Computed values

rhombohedral RuIrSi4 (ruthenium iridium silicide) [R-3m, No. 166], pressurized to 2.5 GPa by GGA-PBEsol → density of states within about 0.2 eV of the Fermi level 0.386 states/eV per atom
CoAl [R-3m], -1% biaxial strain in the (0001) plane by GGA-PBE (remark: doubtful) → density of states within about 0.2 eV of the Fermi level 0.862 states/eV per atom
tetragonal Ta2NbC3 (tantalum niobium carbide) [I4/mmm, No. 139], shear strain of +4.5% between the [100] and [001] directions by LDA → density of states within about 0.2 eV of the Fermi level 0.290 states/eV per atom
trigonal Hf2ZrMoN4 (hafnium zirconium molybdenum nitride) [P3m1, No. 156], (0001)-plane biaxial strain: -2% by r2SCAN+rVV10 → density of states within about 0.2 eV of the Fermi level 0.374 states/eV per atom
orthorhombic InGaAsBi [Pmm2, No. 25], (100)-plane biaxial strain: +2.4% by WC → density of states within about 0.2 eV of the Fermi level 0.188 states/eV per atom
trigonal Ti2HfCN2 [P3m1, No. 156] by TPSS → density of states within about 0.2 eV of the Fermi level 0.368 states/eV per atom
monoclinic TaNbCN [Cm, No. 8], pressurized to 6 GPa by r²SCAN → density of states within about 0.2 eV of the Fermi level 0.497 states/eV per atom, mean Fermi velocity 3.531 10⁵ m/s
trigonal Hg2AsCl [P3m1, No. 156] by GGA-PBE → density of states within about 0.2 eV of the Fermi level 0.174 states/eV per atom